trigonal Mo$_3$TaN$_4$ [#164] by PET-OMAD-S (machine-learned potential) (remark: without LO-TO splitting) → highest phonon wavenumber at q = 0 (without LO–TO splitting) 614 cm⁻¹
tetragonal CdTeMoO$_6$ [#113], free-standing 2D crystal, 1 layer thick by r2SCAN+D3(BJ) → heat of formation -1.65 eV atom⁻¹
orthorhombic zirconium disilicide (ZrSi$_2$) [#63], (001) surface, film thickness 7.3 Å by PBEsol → mean distance to the closest neighbouring atom 2.511 Å, slab thickness between the outermost nuclei 5.696 Å, shortest nearest-neighbor distance 2.380 Å
L12 Zn$_3$Nb, neutral Nb vacancy, Zn-rich limit, 32-atom supercell by LDA (remark: doubtful: it includes the strain energy of another functional's geometry) → formation energy 1.68 eV
orthorhombic ordered Sn$_{0.5}$Si$_{0.5}$O$_2$ [#20] by PW91 → calculated E$_g$^dir 3.013 eV
PbSiCS [R3m] by r2SCAN → electron band mass 0.27 m₀
Nb2SeS3Br4 [Cm] by rev-vdW-DF2 (remark: doubtful: it includes the strain energy of another functional's geometry) → formation energy referenced to the C2/m phases of NbSe$_2$Br$_2$ and NbS$_2$Br$_2$ 5.15 meV/atom
LaTaO4 [Cmc21], neutral H interstitial, 24-atom cell, from the pure elements by PBE (remark: doubtful: it includes the strain energy of another functional's geometry) → formation energy 1.44 eV
molybdenum (Mo), (110) surface, film thickness 13.4 Å by PBEsol (remark: doubtful: it includes the strain energy of another functional's geometry) → surface energy σ 3.17 J m⁻²; vs expt.: Mo (bcc, Im-3m): mean surface energy = 2.2 J/m²
Sc3In2N5 [Immm] by PET-OMAD-S (machine-learned potential) → VRH shear modulus G 113.6 GPa, Young's modulus (Voigt–Reuss–Hill average) 283.9 GPa, Poisson's ratio (Voigt–Reuss–Hill average) 0.249, polycrystalline longitudinal sound velocity 7.433 km s⁻¹, transverse sound velocity v$_t$ of the polycrystalline aggregate 4.294 km s⁻¹, Debye temperature from elastic constants 624.9 K
orthorhombic SnNiAg$_2$ [#31], (100) surface, film thickness 6.8 Å by vdW-DF-C09 (remark: doubtful) → DOS within ~0.2 eV of E$_F$ 0.601 states/eV per atom
hexagonal CuCo [#187], (11-20) surface, film thickness 4.9 Å by MEAM (force field) → surface energy σ 1.68 J m⁻²
tetragonal VHfSi [#129], Zr at the Hf position, x_Zr = 25% by PBEsol → DOS within ~0.4 eV of E$_F$ 0.503 states/eV per atom
orthorhombic ordered HfZr$_{1.5}$Ti$_{0.5}$CN$_2$ [#38] by revTPSS (remark: doubtful: it includes the strain energy of another functional's geometry) → formation energy referenced to the I4mm phases of HfZr$_2$CN$_2$ and HfTi$_2$CN$_2$ 32.62 meV/atom
cubic ZnLi [#221], (110) surface, film thickness 8.6 Å by PBE+D3 → work function Φ 3.25 eV
tetragonal ordered InP$_{0.25}$Sb$_{0.75}$ [#115], neutral antisite Sb on the P sublattice, 32-atom supercell, elemental reference states by PBEsol → formation energy 0.02 eV
Co3NiB2 [Fmm2] by SevenNet-0 (machine-learned potential) → heat of formation -0.28 eV atom⁻¹
orthorhombic ordered Sn$_{0.5}$Ge$_{0.5}$N [#46], (010) surface, film thickness 11.7 Å by LDA → electron affinity (EA) 4.13 eV
tetragonal lutetium nickel borocarbide (LuNi$_2$B$_2$C) [#139], Ag at the Ni position, sublattice concentration 1/10 by PBE → unit cell dimension a 3.498 Å, unit cell dimension c 10.68 Å, mean dopant-site bond length (CN = 4) 2.271 Å, volumetric strain based on volume per atom 2.781 %
WS2, neutral S-on-W antisite in a sheet, 36-atom cell by HSE06 (remark: doubtful) → calculated max. energy gap near E$_F$ 0.869 eV
C49-titanium disilicide, (001) surface, film thickness 8.9 Å by PBEsol → mean distance to the closest neighbouring atom 2.469 Å, slab thickness between the outermost nuclei 7.351 Å, shortest nearest-neighbor distance 2.371 Å
monoclinic SiC$_3$ [#9] by PET-OMat-S (machine-learned potential) → volume 7.5 Å³/atom
GeSnO4 [P21] by RPBE+D3 (remark: doubtful: it includes the strain energy of another functional's geometry) → heat of formation -1.38 eV atom⁻¹
trigonal GaInNAs [#156], neutral antisite In on the Ga sublattice, 36-atom supercell, elemental reference states by r2SCAN (remark: doubtful: it includes the strain energy of another functional's geometry) → formation energy -0.32 eV